Simulation summary

formula  space group  case  theory  remark  result
InSbSeTe2  C2/m  -  r2SCAN+D3(BJ)  -  softest optical mode frequency at q = 0 (negative if unstable) 39.50 cm⁻¹
Ag₂ZnZrTe₄  I4̄, No. 82  -  SevenNet-l3i5 (machine-learned potential)  -  V/N 33.6 Å3/atom
Sn3ZnSSe3  R3m  -  PBEsol  -  calculated E_gap 0.00 eV
Y₃Zn₂Si  P4/mmm, No. 123  -  HSE06  -  near-Fermi-level density of states (DOS, window half-width ≈ 0.2 eV) 0.427 states/eV per atom
fergusonite lutetium orthoniobate  -  +2.4% uniaxial strain along [100], other dimensions held  PBEsol  -  calculated direct band gap 3.675 eV
Sr₂ScO₃Cl  P4/nmm, No. 129  -  HSE06+BSE  -  refractive index at 589 nm including excitonic effects 2.002
Ba₂Pd₂Ag  C2/m, No. 12  -  AM05  -  near-Fermi-level density of states (DOS, window half-width ≈ 0.4 eV) 0.488 states/eV per atom
Rb2RuBr6  Fm-3m  -  OFR2  -  calculated E_gap 0.00 eV
BSi₂P  I4̄2d, No. 122  at 8 GPa  PBEsol  without LO-TO splitting  ω_max(Γ) 821 cm⁻¹
Mg₂ZrN₂  P3̄m1, No. 164  -  HISS  -  calculated E_gap 0.00 eV
SrCu₂O₃  Cmmm, No. 65  at 10 GPa  PBEsol  -  near-Fermi-level density of states (DOS, window half-width ≈ 0.4 eV) 0.294 states/eV per atom; highest zone-center phonon frequency of the computed cell 653.7 cm⁻¹
Hf2ZrTaN4  Pmm2  -  PET-MAD-S 1.6 (machine-learned potential)  -  V/N 11.4 Å3/atom
Si₂CGe  Fmm2, No. 42  -1.6% uniaxial strain along [001]  HSE06  -  V/N 16.2 Å3/atom
Rb3Br2Cl  Cmcm  -  r2SCAN  -  effective mass of electrons 0.40 m_0
Na₂InAlSe₂S₂  C2, No. 5  -  GW (G0W0@r2SCAN)  -  calculated E_gap 3.99 eV
MgCd2SeSTe  Cm  +1% biaxial strain in the (001) plane  PBEsol  -  V/N 28.4 Å3/atom
CaAl₂Ga₂O₇  P1̄, No. 2  -  r2SCAN  -  ⟨ε_∞⟩ 2.893; isotropically averaged refractive index n(λ → ∞) 1.701
CdHg₃Te₄  R3m, No. 160  at 0.5 GPa  Stillinger-Weber (force field)  without LO-TO splitting  ω_max(Γ) 200 cm⁻¹
MoSi2-type Au2Al  I4/mmm  +1% biaxial strain in the (110) plane  HSE06  -  V/N 16.5 Å3/atom
Hf₅ZrO₃  P31m, No. 157  -  PBEsol  -  V/N 15.1 Å3/atom
TiMoS₄  R3m, No. 160  -0.8% uniaxial strain along [1-100]  rVV10  -  calculated E_gap 0.00 eV
Hf2TaWS4Se4  C2/m  -  r2SCAN+rVV10  -  near-Fermi-level density of states (DOS, window half-width ≈ 0.4 eV) 0.436 states/eV per atom
YTiNO₂  I2₁2₁2₁, No. 24  -  r2SCAN  -  hole conductivity effective mass (directional harmonic mean) 0.901 m_0
Ca₂CN₂O  R3̄m, No. 166  -  r2SCAN50  -  calculated E_gap 8.12 eV
TiCo₂In  Fm3̄m, No. 225  -  WC  -  near-Fermi-level density of states (DOS, window half-width ≈ 0.2 eV) 0.450 states/eV per atom; average Fermi velocity 3.398 10⁵ m/s; spin polarization near the Fermi level 73.83 %; maximum local spin moment 0.663 Bohr magnetons
Ca2SeF2  I4/mmm  -  LDA  -  elastic tensor component C13 38.11 GPa; elastic tensor component C33 133.6 GPa; elastic tensor component C44 21.59 GPa; ν_VRH 0.294; polycrystalline longitudinal elastic wave velocity v_l 5.474 km s⁻¹; isotropic aggregate V_S 2.955 km s⁻¹
InAl₂Sn  Fm3̄m, No. 225  on the lattice of InGa2Sn  AM05  doubtful  near-Fermi-level density of states (DOS, window half-width ≈ 0.2 eV) 0.454 states/eV per atom; average Fermi velocity 11.91 10⁵ m/s
BaSr₃O₄  Pm3̄m, No. 221  at 8 GPa  PBEsol  without LO-TO splitting  ω_max(Γ) 322 cm⁻¹
CaSnS₂  P4/nmm, No. 129  started as Pmn21  PBEsol  -  V/N 23.2 Å3/atom
LiMgSb  P63mc  -  PET-OMat-S+D3(BJ) (machine-learned potential)  -  Voigt–Reuss–Hill shear modulus 13.93 GPa; Young's modulus (Voigt–Reuss–Hill average) 37.00 GPa; elastic tensor component C11 67.63 GPa; elastic tensor component C12 43.43 GPa; elastic tensor component C13 21.37 GPa; elastic tensor component C33 39.61 GPa
Ag2Ga2S3Te  C2  +1.5% biaxial strain in the (001) plane  PBEsol  -  calculated E_gap 0.63 eV
Co₃Si₂  R3̄m, No. 166  -  MACE-MPA-0 (machine-learned potential)  without LO-TO splitting  ω_max(Γ) 417 cm⁻¹